Relaxed structures from a DFT study of the gas-phase ligand exchange SnCl2 + AlH(CH3)2 → SnHCl + Al(CH3)2Cl

They can include metastable forms and fragments. Learned potentials proposed many of the starting structures.

The products' complex (1 Al, 2 C, 2 Cl, 7 H and 1 Sn atoms, singlet), relaxed in ωB97X-D3(BJ):
13
pbc="F F F"
Sn -0.774 1.349 2.926
Cl 0.035 2.17 0.621
Cl -1.559 -0.65 1.502
Al -0.167 0.03 -0.197
C -1.222 0.123 -1.824
H -2.151 0.697 -1.676
H -0.658 0.609 -2.639
H -1.505 -0.883 -2.179
C 1.542 -0.856 0.048
H 1.913 -0.747 1.08
H 2.307 -0.436 -0.628
H 1.469 -1.935 -0.169
H 0.771 0.531 3.134

An intermediate (1 Al, 2 C, 2 Cl, 7 H and 1 Sn atoms, singlet), relaxed in ωB97X-D3(BJ):
13
pbc="F F F"
Sn -1.795 -0.448 2.378
Cl 0.378 -1.626 1.591
Cl -3.175 -1.69 0.915
Al 0.214 0.056 0.051
C -0.379 -0.665 -1.649
H 0.41 -1.28 -2.115
H -0.635 0.135 -2.363
H -1.268 -1.303 -1.521
C 1.636 1.339 0.399
H 2.616 0.933 0.095
H 1.485 2.277 -0.162
H 1.708 1.598 1.469
H -1.194 0.675 0.91

The reactants' complex (1 Al, 2 C, 2 Cl, 7 H and 1 Sn atoms, singlet), relaxed in ωB97X-D3(BJ):
13
pbc="F F F"
Sn -0.211 0.845 -2.558
Cl 1.222 2.711 -2.28
Cl 1.554 -0.841 -1.669
Al -0.172 -0.907 -0.182
C 0.505 -1.302 1.594
H -0.296 -1.282 2.353
H 1.276 -0.576 1.903
H 0.964 -2.304 1.63
C -0.76 1.115 -0.162
H -1.47 0.715 0.592
H 0.062 1.626 0.362
H -1.368 1.91 -0.626
H -1.307 -1.71 -0.957
